Simulation summary

With r2SCAN+U, we obtain for Sr3PaV2O9 (space group P1) a theoretical least direct gap of 0.78 eV and a theoretical band gap with spin-orbit coupling of 0.73 eV.

With r2SCAN+rVV10, we obtain for BiIn2AlS6 (space group C2/c) a theoretical least direct gap of 1.87 eV and a theoretical band gap with spin-orbit coupling of 1.41 eV.

Calculations on TlSnAsF6 (space group P3) with r2SCAN+rVV10 yield a hole mass (in the ab plane) of 13 m_e and a hole mass (along c) of 2.0 m_e.

Calculations on monoclinic Ti$_4$Mo$_2$Ga$_3$C$_3$ (space group C2/c) with DFT (r2SCAN) yield a mean Bader charge (Ti) of 1.50 e, a mean Bader charge (Mo) of 0.79 e, a mean Bader charge (Ga) of -0.72 e and a mean Bader charge (C) of -1.81 e.

Calculations on KCuCdS2 (space group P2/c) with r2SCAN + SOC yield a r2SCAN gap with the coupling of 2.44 eV.

Calculations on orthorhombic Y$_3$Ni$_2$Si$_3$ (space group Cmcm) with DFT (r2SCAN) yield a formation energy of -0.85 eV per atom.

Calculations on C6H14N4O8S2 (space group Cc) with r2SCAN+rVV10 shifted to the HSE06 gap yield an onset of direct absorption at 1 per μm of 4.65 eV, a theoretical onset above band gap of 0.00 eV, an onset of direct absorption at 10 per μm of 4.67 eV, a direct absorption at 589 nm of 0.00 per μm and an efficiency of an ideal solar cell 0.5 μm thick by direct absorption of 0.0 %.

Calculations on tetragonal Ba$_2$NpS$_6$ (space group P4$_2$/nmc) with hybrid DFT (HSE06) yield a theoretical band gap of 2.04 eV.

Calculations on CsCl-type ErCd with DFT (r2SCAN) yield a volume of 25.0 Å³ per atom.

With DFT (r2SCAN), we obtain for HfPt2Ga2 (space group Pmmn) a volume of 17.9 Å³ per atom.

With DFT (r2SCAN), we obtain for the 151Eu nuclear gamma resonance (NGR) spectrum of trigonal Eu$_2$O$_2$(CN$_2$) (space group P$\bar{3}$m1) an isomer shift against EuF3 (Eu) of 1.7 mm/s.

Calculations on tetragonal BaIr$_2$Sn$_2$ (space group I4/mmm) with DFT (r2SCAN) yield a bulk modulus of 111 GPa.

Calculations on MnSn2NbO8 (space group Cmmm) with r2SCAN+U yield a density of 6.13 g/cm³.

Calculations on triclinic C$_{26}$H$_{16}$CuN$_4$O$_4$ (space group P$\bar{1}$) with r2SCAN+rVV10 yield a field gradient Vzz (Cu) of -3.92 ×10²¹ V/m², a field gradient's asymmetry (Cu) of 0.20, a quadrupole coupling size (Cu) of 20.9 MHz and a highest NQR line (Cu) of 10.5 MHz.

Calculations on K6OBr4 (space group R-3c) with r2SCAN+rVV10 yield an electron mass (in the ab plane) of 0.41 m_e and an electron mass (along c) of 0.42 m_e.

Calculations on hexagonal GaVO$_3$ (space group P6$_3$/mmc) with r2SCAN+U yield a formation energy of -2.29 eV per atom.

With DFT (r2SCAN), we obtain for tetragonal Cu$_3$Se$_2$ (space group P$\bar{4}$2$_1$m) an interband ε2 (0.5 eV) of 21, an interband ε2 (0.75 eV) of 20, an interband ε2 (1 eV) of 17, an interband ε2 (1.25 eV) of 14, an interband ε2 (1.5 eV) of 6.3 and an interband ε2 (2 eV) of 3.1.

Calculations on monoclinic CuMn$_2$Br$_5$ (space group Cm) with r2SCAN+U+rVV10 yield an electron mass (along b) of 0.46 m_e, an electron mass (at 5° from the normal to the bc plane) of 0.57 m_e and an electron mass (at 5° from c) of 0.68 m_e.

Calculations on tetragonal Ba$_5$Sb$_3$O (space group I4/mcm) with r2SCAN+rVV10 yield a bulk over shear modulus of 1.43, a longitudinal sound speed of 3.33 km/s, a transverse sound speed of 2.00 km/s, a mean sound speed of 2.21 km/s, a Debye temperature of 198 K and a minimum lattice thermal conductivity of 0.37 W/(m K).

Calculations on tetragonal Y$_2$NiAl$_7$ (space group I4$_1$md) with DFT (r2SCAN) yield a unscreened plasma energy of free electrons of 3.24 eV, a least unscreened plasma energy over polarisations of 2.69 eV, a lowest plasmon of 14.64 eV, a plasmonic quality −ε1/ε2 at 633 nm of 0.11, a sunlight absorbed by an opaque piece of 39 % and a daylight through a 10 nm film of 17 %.

Calculations on tetragonal NbRu$_2$Cu (space group P4/mmm) with DFT (r2SCAN) yield a reflectance (450 nm) of 66 %, a reflectance (550 nm) of 65 %, a reflectance (633 nm) of 62 % and a reflectance (650 nm) of 61 %.

Calculations on Rb2TlSb2 (space group C2/m) with r2SCAN+rVV10 yield a nearest neighbours (Sb–Sb) of 2.81 Å, a nearest neighbours (Tl–Sb) of 3.05 Å, a nearest neighbours (Rb–Sb) of 3.67 Å and a nearest neighbours (Rb–Tl) of 3.67 Å.

With DFT (r2SCAN), we obtain for cubic Cs$_2$NaCmF$_6$ (space group Fm$\bar{3}$m) a nearest neighbours (Cm–F) of 2.27 Å, a nearest neighbours (Na–F) of 2.31 Å and a nearest neighbours (Cs–F) of 3.24 Å.

Calculations on rhombohedral Ag$_6$ClF$_7$ (space group R3) with DFT (r2SCAN) yield a distance to the next valence band of 0.00 eV.